First-principles data

| Formula | Symmetry | Method | Colour CIELAB (L*) | Colour CIELAB (a*) | Colour CIELAB (b*) | Colour CIELAB (C*) |
|---|---|---|---|---|---|---|
| Ni5ZnGa2 | Cmmm | DFT-r2SCAN | 82 | 0.00 | 11 | 11 |
| V3Mo3Ge2 | R32 | DFT-r2SCAN | 82 | 0.00 | 1 | 1 |
| Ca3Ga2Si4 | C2/m | DFT-r2SCAN | 62 | 7 | -16 | 17 |
| ZrAg3In | Cmcm | DFT-r2SCAN | 77 | -1 | 5 | 5 |